At the LDA level, a neutral Tl-on-Te antisite (site 2 of 4) in Tl2SnTe5 [Fmmm] (32-atom cell) shows a calculated energy gap between occupied and unoccupied states of 0.000 eV.
At the HSE06+D3(BJ) level, I substituting for Te (next to 3 Sb) in BiSb2Te3 [P-3m1] (1 in 18) shows a calculated energy gap between occupied and unoccupied states of 0.000 eV.
According to HSE06, Cl incorporated on the O sublattice (site 1 of 2) in RhRb4O5 [I4, no. 79] (substituted fraction x = 1/15) has a calculated energy gap between occupied and unoccupied states of 0.597 eV, a M_tot per cell of 8 Bohr magnetons and a largest on-site spin moment of 1.304 Bohr magnetons.
At the HSE06 level, a neutral Ti-on-Pt antisite defect in InPt2Ti2Sb [I-42d, no. 122] (24-atom supercell) shows a calculated energy gap between occupied and unoccupied states of 0.178 eV, a M_tot per cell of 4 Bohr magnetons and a largest on-site spin moment of 1.330 Bohr magnetons.